Computed values

We ran DFT-HSE06 on Ti_Al in the Mo(110)/a-Al2O3/Mo(110) stack (2.6 Å off the electrode's outermost plane at interface 1, site: 4 O, 8.9×10¹³ per cm²) (remark: one site in one model; a hybrid's energy for a metal is a doubtful reference; not checked against measurements) and found that its formation energy at the electrode's Fermi level (against hcp Ti and fcc Al) is 0.38 eV.